BNTe3 (#150)
functional: r2SCAN meta-GGA
magnetic moment per atom: 0.00 μ_B/atom

manganese tungsten oxide (#109)
functional: r2SCAN+U
theoretical direct gap Eg^dir: 1.83 eV

LiTi2B5C (#38)
functional: r2SCAN meta-GGA
ΔEf: -0.70 eV atom⁻¹

Co2VO4(AsO4) (Amm2), element: Li
functional: r2SCAN+U
average Li intercalation voltage: 4.14 V
theoretical specific capacity for lithium insertion: 71 mAh/g

LaMnSiO (P4/nmm)
functional: r2SCAN meta-GGA
site magnetic moment (max.): 3.24 μB
magnetisation μ0M: 0.00 T
absolute spin polarisation at the Fermi level: 0.0 %
FM stabilisation energy against the most favourable competing order: -22 meV per magnetic atom

MgS2O6 (#148)
functional: r2SCAN meta-GGA
mass per unit volume: 2.60 g cm⁻³
energy above the lowest-energy combination of other phases: 32 meV/atom
crystal binding energy relative to isolated atoms: 4.51 eV atom⁻¹

NaAg2AlF6 (Fm-3m)
functional: HSE06 hybrid DFT
theoretical band gap: 4.40 eV

BeAlB2 (#156)
functional: r2SCAN meta-GGA
shear elastic modulus: 66 GPa
Young's modulus: 168 GPa

Cs3Si5H (#194)
functional: r2SCAN+rVV10
magnetic moment per atom: 0.00 μ_B/atom

K4La7Cl25 (#11)
functional: r2SCAN meta-GGA
theoretical direct gap Eg^dir: 4.22 eV

Li3ZnF5 (#80), no spin
functional: r2SCAN+U
V/N: 9.8 Å³/atom

HgHfF6 (#84)
functional: HSE06 hybrid DFT
theoretical direct gap Eg^dir: 5.35 eV
mass per unit volume: 7.80 g cm⁻³
energy above the lowest-energy combination of other phases: 17 meV/atom

rock-salt TlBr (Fm-3m)
functional: DFT (PBE)
ΔEf: -0.88 eV atom⁻¹
expt.: TlBr (Pm-3m): formation enthalpy = -41.5 kcal/mol (298 K)

NaCaBi (#62)
functional: HSE06 hybrid DFT
theoretical band gap: 0.81 eV

BaLaCuFeO5 (P4mm)
functional: r2SCAN+U
mass per unit volume: 6.47 g cm⁻³
energy above the lowest-energy combination of other phases: -2 meV/atom

ZnMo2O4 (#227)
functional: r2SCAN meta-GGA
mass per unit volume: 6.60 g cm⁻³

HfRuRh2 (P3121)
functional: r2SCAN meta-GGA
magnetic moment per atom: 0.00 μ_B/atom

Rb2SbBrCl4 (Cm)
functional: r2SCAN+rVV10
V/N: 31.7 Å³/atom

HfNiGe (#62), compare: structure
functional: DFT (PBEsol)
GGA-PBEsol atomic volume: 14.90 Å³/atom
PBEsol formation energy: -0.805 eV atom⁻¹

ThOF2 (P21/c)
functional: DFT (PBE)
V/N: 15.6 Å³/atom

MnFe2Sn2O7(OH)3 (Pmn21)
functional: r2SCAN meta-GGA
theoretical band gap: 0.87 eV

Hg3C2H2 (I213)
functional: r2SCAN+rVV10
ΔEf: 0.65 eV atom⁻¹

ZrVCrIn (#216)
functional: r2SCAN+rVV10
theoretical band gap: 1.12 eV

KMnS2 (#122)
functional: r2SCAN meta-GGA
theoretical direct gap Eg^dir: 0.46 eV